r²SCAN+rVV10 gives a neutral missing Ge atom (v_Ge) in Ga₂Ge₂AsTe [P3̄m1] (Ge-rich conditions) a defect formation enthalpy ΔHf of 2.28 eV.